Calculated properties

* gaseous ZnC10H15 in the saturated vapor over solid Zn2(C5Me5)2, molecular crystal, space group P-1, 2 formula units per primitive cell: rev-vdW-DF2 (remark: this method missed its lab check on differences between like compounds; melting and decomposition are ignored; this method overstates metal-organics' vapor pressures, on average over tenfold; a very soft mode may overstate the entropy and pressure; this functional's sublimation energies depend on the pseudopotentials) vapor mole fraction yi at P_sat = 1 Torr 8.9e-12
* Ti migration along the coincidence-lattice interface of Cu(111) with Si-terminated 3C-SiC(111), matched at 13:9 surface cells, rotated by 13.9°, SiC strained by -1.4% and -1.4%: RPBE (remark: the same calculation in r2SCAN missed its lab check; an idealized interface) Q = E_f + Em along [1̄01] (E_f = 0 if no defect must form) 2.04 eV, Q = E_f + Em along [12̄1] (E_f = 0 if no defect must form) 2.04 eV, activation energy in the easiest direction minus the bulk value 0.42 eV, activation energy in the easiest direction minus the bulk value, plus the segregation energy -0.46 eV
* Bi_4 on clean β-Si₃N₄(0001), lowest form found, unreacted with the surface: HSE06+D3(BJ)//r2SCAN+rVV10 (remark: the same calculation in r2SCAN+rVV10 missed its lab check; the surface is metastable, as it has a lower form) energy per atom to break the cluster up completely into isolated adatoms on the surface 0.89 eV, Eb = (E_slab + n E_atom − E_cluster/slab)/n 3.93 eV, energy cost of dividing into two surface-bound clusters with 2 and 2 atoms 0.87 eV
* amorphous oxide with a metal composition of In:Ga:Zn = 1:4:1, Ga atom (bonded to 4 O; 1.83 Å from the defect) at an O vacancy with one H 2.5 Å away (charge +1; as H on metal; the missing O was bonded to 3 Ga; the metals nearest to the vacant site are Ga at 1.8 Å, Ga at 2.2 Å, Ga at 2.3 Å, Zn at 2.8 Å and Ga at 3.1 Å): HSE06 on r2SCAN geometries (remark: such values missed their lab check; a learned potential made the glass) ⁷¹Ga quadrupolar coupling constant C_Q 17.8 MHz